Computed values

Q: What does r2SCAN+rVV10 give for CaMg$_4$Zn$_2$ (space group Cmmm)?
A: The volume is 22.2 Å³ per atom.

Q: What does r2SCAN+rVV10 give for the (0001) surface of NaGeN (space group P63mc) (remark: may be polar)?
A: The surface energy is 1.05 J/m².